We ran transition-state theory on optB88-vdW//r²SCAN+rVV10 on the reaction N-H* + Ta(NtBu)(NMe2)3 → N-Ta(NHtBu)(NMe2)3* (Ta(NtBu)(NMe2)3 = (tert-butylimido)tris(dimethylamido)tantalum) on amorphous Si3N4, surface groups: 4.3 NH2/nm² + 4.3 NH/nm² (1.16 nm² periodic slab, gas held at 10 Pa) (remark: r2SCAN+rVV10 missed its lab check on sticking probabilities; crowded by its periodic images; its edge-sharing tetrahedra may be unusually reactive; one patch of a glass that a learned potential made; the slab has a lower form; with estimated vibrations) and found that its log10 of the rate constant of the reaction from the adsorbed state in s⁻¹ (250 °C) is 5.5. We ran transition-state theory on ωB97M-V//r²SCAN+rVV10 on the reaction O-H* + Ti(NMe2)4 → O-Ti(NMe2)3* + HNMe2 (Ti(NMe2)4 = tetrakis(dimethylamido)titanium) on OH-terminated amorphous SiO2 (4.1 OH nm⁻²) (1.45 nm² periodic slab, gas held at 10 Pa) (remark: r2SCAN+rVV10 missed its lab check on sticking probabilities; a higher saddle may lie on the way; an unconfirmed saddle; one patch of a glass that a learned potential made; the saddle may be that of another motion; the slab has a lower form; with estimated vibrations) and found that its log10 of the rate constant of the reaction from the adsorbed state in s⁻¹ (250 °C) is 10.8, its log10 of the reverse rate constant in s⁻¹ (250 °C) is 9.7 and its log10 of the reaction probability per collision (250 °C) is 0.0.